First-principles data

r2SCAN+SOC gives Cs₃F₂I (P3̄m1) a mean atomic volume of 35.1 Å^3/atom.